Calculated properties

Calculations on a Cl atom (bonded to Si of the surface) of reacted ZrCl4 (split into Cl3Zr (on O) and Cl (on Si)) on CH$_3$-terminated amorphous SiO$_2$ (4.1 Si-CH$_3$ nm⁻²) (surface coverage 0.69 nm⁻²) with r2SCAN+rVV10 (remark: one small patch, and a learned potential made the glass; other products may be lower) yield an adsorbate–substrate bond distance d(Cl–Si) of 2.05 Å and a z − z(top heavy atom of the adsorbate-free surface) of -0.4 Å.

Calculations on O$_2$ as a molecular interstitial in an amorphous oxide with cation composition In:Ga = 1:1 (charge -2, as a peroxide ion, with O bonded to Ga at 2.15 Å, Ga at 2.34 Å, In at 2.45 Å, and O bonded to Ga at 2.08 Å, In at 2.16 Å) with DFT (r2SCAN) (remark: a learned potential made the glass) yield a d(O–O) of 1.463 Å, a maximum harmonic wavenumber ν̃_max of the defect atoms, host held fixed of 896 cm⁻¹ and a Bader charge averaged over those O atoms of -0.71 e.

Calculations on W [Im-3m] (under a constant hydrostatic pressure of 4 GPa, in tension along [100], other stresses relaxed, stress and strain counted from the hydrostatic state) with DFT (r2SCAN) yield a ΔH at tensile strain ε = 15% of 320.5 meV/atom, a ΔH at tensile strain ε = 17.5% of 394.7 meV/atom and a ΔH at tensile strain ε = 20% of 464.0 meV/atom.

With r2SCAN+rVV10, we obtain for the reaction Si-N + H2O → Si-OH + H-N of one molecule with one Si-N bond in Si$_2$N$_2$O glass (cleavage of one typical 1.75 Å bond between the attacked Si (bonded to 1 O, 3 N) and N (bonded to 3 Si, at 87° and 134° to the cleaved bond)) (remark: barely checked against measurements; a learned potential made the glass; other bonds change too; probably about 0.2 eV too low, to judge by coupled cluster on molecules; includes the molecule's move from another atom, where it may react more easily; the attacked bond doesn't fully break) a reaction barrier measured from the molecule's most stable state beside the bond of 2.35 eV.

Calculations on the reaction Rh(Me-amd)(CO)2(g) + 5/2 O3(g) → Rh(s) + CH3NC(CH3)NCH2(g) + 2 CO2(g) + 5/2 O2(g) + 1/2 H2O(g) (Me-amd: N,N'-dimethylacetamidinate) with optB88-vdW//rev-vdW-DF2 (remark: this method missed its lab check, putting depositions too far uphill) yield a reaction energy (electronic) of -8.45 eV, a reaction free energy at 200 °C with each gas at 1 bar of -10.01 eV, a reaction free energy at 300 °C with each gas at 1 bar of -10.33 eV and a reaction free energy at 400 °C with each gas at 1 bar of -10.64 eV.

With ωB97M-V//ωB97X-D3(BJ), we obtain for gaseous RhO(OH)⁻ (anion of: hydroxooxorhodium) a ground-state 2S + 1 value of 4.

With scalar-relativistic LDA, we obtain for a free pair of neutral iron and osmium atoms (lowest state found, E(AB) − E(A) − E(B)) (remark: not checked against measurements) a pair interaction energy at an interatomic distance of 0.7 Å of 700.7 eV, a pair interaction energy at an interatomic distance of 0.8 Å of 388.7 eV and a pair interaction energy at an interatomic distance of 0.9 Å of 221.7 eV.

With PBEsol on HSE06 geometries, we obtain for the carbon–vacancy pair ($\mathrm{V_{Si}}$–$\mathrm{C_{Si}}$) in c-silicon (charge +1, spin 1/2, about C3v symmetry, nucleus: Si with 4 Si at 2.35 to 2.36 Å, 4.06 Å from the atom with the most spin, mean of 3 alike) (remark: sensitive to the k-mesh) a site spin magnetisation (Voronoi-cell integration) of 0.004 electrons.

Calculations on a free pair of neutral hydrogen and arsenic atoms (lowest state found, E(AB) − E(A) − E(B)) with scalar-relativistic PBE0 (remark: not checked against measurements) yield a pair interaction energy at an interatomic distance of 0.05 Å of 6443.1 eV, a pair interaction energy at an interatomic distance of 0.07 Å of 4043.2 eV, a pair interaction energy at an interatomic distance of 0.1 Å of 2376.3 eV, a pair interaction energy at an interatomic distance of 0.125 Å of 1662.7 eV, a pair interaction energy at an interatomic distance of 0.15 Å of 1215.4 eV and a pair interaction energy at an interatomic distance of 0.2 Å of 699.6 eV.

With DFT (r2SCAN), we obtain for wurtzite GaN co-doped with Sr (4.17% of cation sites) and Ti (4.17% of cation sites) (fully relaxed, single Ga$_{44}$Sr$_2$Ti$_2$N$_{48}$ SQS, single domain) (remark: not checked against measurements) an elastic modulus C11 of 323 GPa, an elastic modulus C12 of 130 GPa, an elastic modulus C13 of 101 GPa, an elastic modulus C33 of 346 GPa and an elastic modulus C44 of 86 GPa.

Calculations on an N vacancy near the interface of pseudomorphic Al0.25Ga0.75N on GaN(0001) (6.2 Å into the GaN from interface 2, the N face, (000-1), of GaN against Al0.25Ga0.75N, at a site bonded to 4 Ga) with hybrid DFT (HSE06) (remark: one site in one model) yield a total spin magnetic moment (q = 0) of 1 μB, a shortest Ga-Ga distance across the vacancy in charge state 0 of 2.93 Å and a highest Hirshfeld atomic spin density, on Ga, q = 0 of 0.15 μB.

With rev-vdW-DF2, we obtain for CH$_3$NCH$_2$ adsorbed on CsCl-type RuSi(110) with Ru/Si termination a change in zero-point energy upon adsorption of 0.07 eV, an adsorbate net charge from Bader charge analysis of -0.84 e, a work function change upon adsorption at one adsorbate per 0.97 nm² of -0.58 eV and a top harmonic vibrational frequency of the adsorbed species of 3009 cm⁻¹.

With RPBE//rev-vdW-DF2, we obtain for SiI* + H* → Si* + HI* on Ni$_2$Si(100) (δ phase, Ni termination, cell axes b < a < c) (remark: not checked against measurements; a bond is so stretched that an adsorbate may be little more than its pieces; the surface itself rearranges) a reaction energy at infinite separation of the adsorbed species of 0.70 eV.

With rev-vdW-DF2, we obtain for the activated complex for boron diffusion into the silicon-terminated (10$\bar{1}$2) face of TaSi$_2$ (between the most stable adsorbed and absorbed (≤ 2.15 Å deep) states of B, at 1.0 atoms/nm²) a B vibrational frequency (lower of two transverse modes, frozen lattice) of 473 cm⁻¹ and a vibrational wavenumber of B in the frozen host (upper of two modes normal to the path) of 533 cm⁻¹.

Calculations on an ordered monolayer of the phosphonic acid C11H23O3P (R-PO(OH)2 → RPO3H* + ½ H2, R = undec-10-enyl) on (0001) face of bare cobalt with rev-vdW-DF2 (remark: not checked against measurements; a small difference, which magnifies errors) yield a grafting energy per additional molecule between grafting densities of 3.17 and 3.81 nm⁻² (negative = favourable) of -2.3 eV and a grafting energy per additional molecule between grafting densities of 3.81 and 4.76 nm⁻² (negative = favourable) of -2.9 eV.

Calculations on RuO4 adsorbed on a full inhibitor layer of butanoic acid (bound by nPrCOOH + NH2* → C4H7O2* + NH3; 4.3 per nm²), less one molecule per cell, on amorphous Si$_3$N$_4$ with 4.3×10¹⁴ cm⁻² NH$_2$ and 4.3×10¹⁴ cm⁻² NH (simulation cell cross-section 1.16 nm²) with transition-state theory on optB88-vdW//r2SCAN+rVV10 (remark: not checked against measurements; one patch of a glass that a learned potential made; the slab has a lower form; with estimated vibrations) yield a k$_B$ T² d ln k$_{des}$/dT for molecular desorption at 250 °C of 0.44 eV, a log10 of the rate coefficient for molecular desorption in s⁻¹ at 150 °C of 10.2, a log10 of the rate coefficient for molecular desorption in s⁻¹ at 250 °C of 11.2 and a log10 of the rate coefficient for molecular desorption in s⁻¹ at 350 °C of 11.9.